Hg4Zn4S7Se (P3m1), -3% uniaxial strain along [0001] by PBE -> unit-cell edge length a 4.089 Å, lattice constant c 26.05 Å, crystal density 6.020 g cm⁻³, average nearest-neighbor distance 2.439 Å, shortest Zn–X distance (X in the first shell) 2.329 Å, maximum distance from Zn to its first-shell neighbors 2.482 Å
MgMn4O8 (R-3m) by PBEsol -> V/N 10.3 A^3/atom
ScPb2AsO6 (Fm-3m) by PBE -> crystal density 8.272 g cm⁻³, average nearest-neighbor distance 2.090 Å, unit-cell edge length a 7.969 Å, average nearest-neighbor distance at the 6-coordinate As site 1.880 Å
Bi2InGaO6 (P-6m2) by SevenNet-0+D3(BJ) (machine-learned potential) -> second-order elastic constant C44 60.79 GPa